| Compound | Space group | Functional | Average nearest-neighbor distance at the 2-coordinate Pb site [Å] |
|---|---|---|---|
| Sc6Zn6SnPb2 | C2/m | r2SCAN meta-GGA | 2.814 |